{"compound": "triclinic ZrSnGe2O8", "space_group": "P-1, #2", "method": "r2SCAN", "electron band mass [m₀]": 0.34}
{"compound": "Sc3GaN4", "space_group": "C2/m", "method": "r2SCAN", "electron band mass [m₀]": 0.36}
{"compound": "Cd3F2Cl4", "space_group": "I4/mmm", "method": "PBEsol", "electron band mass [m₀]": 0.33}
{"compound": "hexagonal ordered In0.5Ga0.5S", "space_group": "P63mc, #186", "system": "free-standing 2D crystal, 4-layer slab", "method": "optB88-vdW", "electron band mass [m₀]": 0.21}
{"compound": "rhombohedral ScGa2AlO6", "space_group": "R3, #146", "method": "PBEsol", "electron band mass [m₀]": 0.36}
{"compound": "rhombohedral ordered ZnS0.4Se0.4Te0.2", "space_group": "R3m, #160", "method": "PBEsol", "electron band mass [m₀]": 0.11}
{"compound": "tetragonal Sr2ZnN2", "space_group": "I4/mmm, #139", "method": "r2SCAN", "remark": "doubtful", "electron band mass [m₀]": 0.37}
{"compound": "monoclinic ZrGeSi4N8", "space_group": "Pm, #6", "method": "PBE", "electron band mass [m₀]": 0.70}
{"compound": "monoclinic ordered Sn0.5Si0.25Ge0.25S2", "space_group": "C2, #5", "method": "r²SCAN+rVV10", "remark": "doubtful", "electron band mass [m₀]": 0.47}
{"compound": "YScAlN3", "space_group": "C2/m", "method": "LDA", "remark": "doubtful: the gap is so narrow that the bands may be inverted", "electron band mass [m₀]": 0.27}
{"compound": "SiGe5N8", "space_group": "I-4", "method": "LDA", "electron band mass [m₀]": 0.30}
{"compound": "CaMg2CdN2I2", "space_group": "Cmm2", "method": "PBEsol", "electron band mass [m₀]": 0.45}
{"compound": "orthorhombic ordered Mg0.8Cd0.2O", "space_group": "Immm, #71", "method": "PBE+D3", "electron band mass [m₀]": 0.30}
{"compound": "tetragonal ordered Hf0.5Zr0.5GeO4", "space_group": "P422, #89", "method": "vdW-DF-cx", "remark": "doubtful", "electron band mass [m₀]": 1.38}
{"compound": "triclinic HfSi2GeO8", "space_group": "P-1, #2", "method": "PBEsol", "electron band mass [m₀]": 0.47}
{"compound": "monoclinic HfSn2S5Se", "space_group": "Cm, #8", "method": "rev-vdW-DF2", "electron band mass [m₀]": 0.57}